Calculated properties

We ran r2SCAN on Ti6In2N [P4/mmm] and found that its density of states within about 0.4 eV of the Fermi energy is 1.077 states/eV per atom. When the (001) surface plane of PdBiAs [P2_13] (t_film = 12.7 Å) is calculated with r2SCAN+SOC, the density of states within about 0.2 eV of the Fermi energy is 0.373 states/eV per atom. We ran rVV10 on a 2D form of W2Mo3Se10 [Cm] (1L nanosheet) and found that its hole effective mass (harmonic mean over directions) is 0.578 m₀. When the (11-20) surface plane of RbCaCO3F [P-6m2] (t_film = 7.7 Å) is calculated with r2SCAN, the surface formation energy is 0.51 J/m². When a substitutional silver impurity at the platinum site (Ag_Pt) in SrMg2PtSi [I4mm] (1/5 substitution) is calculated with LDA (remark: doubtful: it includes the strain energy of another functional's geometry), the substitution energy E_sub is 1.40 eV. When Na3BaCa2Sb2Bi [Amm2] is calculated with HSE06, the density is 4.326 g cm⁻³, the average nearest-neighbor distance ⟨d_NN⟩ is 3.203 Å, the cell length a is 4.855 Å, the unit-cell parameter b is 14.48 Å, the c-axis lattice parameter is 8.067 Å and the average distance from Ba to its 15 nearest neighbors is 3.850 Å. We ran HSE06 on the (110) surface plane of Ca2W2N5 [C2/m] (t_film = 14.0 Å) (remark: doubtful: it includes the strain energy of another functional's geometry) and found that its surface formation energy is 1.21 J/m². We ran r2SCAN+SOC on a substitutional manganese impurity at the iridium site (Mn_Ir) in MoIr2Al [P4/mmm] (1/16 substitution) and found that its density of states within about 0.4 eV of the Fermi energy is 0.370 states/eV per atom. When Cu3Pd3In2SnSb [Pm] is calculated with OFR2 (remark: doubtful: it includes the strain energy of another functional's geometry), the E_mix (ref. Cu6In2SnSb and Pd6In2SnSb, both Pmm2) is -52.27 meV atom⁻¹. When Ga2GeSe [I-42d] is calculated with M06-SX, the theoretical bandgap is 1.42 eV. When CaGa2SnO6 [R-3] is calculated with HISS, the theoretical bandgap is 6.15 eV. We ran PBEsol on a neutral strontium-on-aluminum antisite (Sr_Al) in Sr3NbAl2O9 [P-3m1] (45-atom cell, chemical potentials of the pure elements) and found that its E_f is 7.45 eV. We ran r2SCAN on a substitutional phosphorus impurity at the sulfur site (P_S) (site 1 of 3) in Ba2HfS4 [P2_1/m] (1/16 substitution) and found that its total spin moment m_s of the cell is 1 Bohr magnetons and its max. atomic spin moment m_s is 0.482 Bohr magnetons. When the (110) surface plane of TiVC [I4_1md] (t_film = 8.5 Å) is calculated with HSE06, the theoretical bandgap is 0.00 eV. When a neutral tungsten-on-tellurium antisite (W_Te) (site 3 of 3) in WMo3Se5Te3 [Pm] (supercell size: 24 atoms) is calculated with HSE03 (remark: doubtful: the moment doesn't fit the electron count, so bands are partly filled on this k-mesh), the theoretical widest gap in the density of states around E_F is 0.263 eV, the theoretical energy separation between the highest filled and lowest empty states is 0.000 eV, the total spin moment m_s of the cell is 1.512 Bohr magnetons and the max. atomic spin moment m_s is 0.874 Bohr magnetons. When the (11-20) surface plane of NiAs-type scandium monotelluride [P6_3/mmc] (t_film = 18.2 Å) is calculated with PBEsol, the surface formation energy is 0.84 J/m². We ran PBEsol on a (11-20) surface slab of SrPtAs (roughly 11 angstroms thick, using the ordered phase's crystallographic axes, outermost strontium atoms replaced by calcium) and found that its theoretical bandgap is 0.00 eV. We ran r2SCAN+SOC on the (010) surface plane of Sr3Mg2Au3Sn [Amm2] (t_film = 20.2 Å) and found that its density of states within about 0.2 eV of the Fermi energy is 0.569 states/eV per atom. We ran PBEsol on Hf3VC4 [Pm-3m] and found that its density of states within about 0.4 eV of the Fermi energy is 0.353 states/eV per atom. We ran HSE06 on Pt5Cu [C2/m] (remark: doubtful: it includes the strain energy of another functional's geometry) and found that its formation energy from the elements is -0.11 eV/atom. We ran SevenNet-0+D3(BJ) (machine-learned potential) on WMo4S5Se5 [Cm] and found that its bulk modulus is 53 GPa. We ran r2SCAN on Al2Si2P3Br3 [P31m] (remark: doubtful) and found that its effective mass of electrons is 1.14 m₀. When FeCr2Se4 [C2/m] is calculated with MACE-MPA-0 (machine-learned potential), the atomic volume is 19.2 A^3/atom. When Cd3ZnSe4 [I-42m] is calculated with r2SCAN, the atomic volume is 27.1 A^3/atom.